Within r2SCAN+rVV10, Bi substituting for Zn in spinel ZnGa2O4 (space group Fd-3m) (1 in 4) is found to have a substitution energy E_sub of 4.77 eV.
Sb substituting for Al in Co2AlSi2 (space group P-3m1) (1 in 6) was studied in HSE06 (remark: doubtful: it includes the strain energy of another functional's geometry), where its substitution energy E_sub equals 2.29 eV.
Within HSE06, germanium on the aluminum site (site 4 of 4) in trigonal In2Al4N3P3 (space group #156) (1 in 12) (remark: doubtful: it includes the strain energy of another functional's geometry) is found to have a substitution energy E_sub of 1.77 eV.
Bismuth on the tellurium site (site 1 of 2) in monoclinic Cd7S2Se3Te2 (space group #8) (1 in 6) was studied in LDA (remark: doubtful: it includes the strain energy of another functional's geometry), where its substitution energy E_sub equals 1.62 eV.